[HSE06 on r2SCAN geometries] indium gallium oxide (amorphous, 1 In per 2 Ga), Ga atom (bonded to 4 O; to 5 O without the defect; 3.36 Å from the defect) at an O vacancy (charge 0; the missing O was bonded to 3 Ga; nearest metals Ga at 1.5 Å, Ga at 1.6 Å, Ga at 2.6 Å, In at 3.1 Å and Ga at 3.4 Å) (remark: such values missed their lab check; a learned potential made the glass): ⁷¹Ga NMR quadrupolar coupling parameter C_Q = 15.2 MHz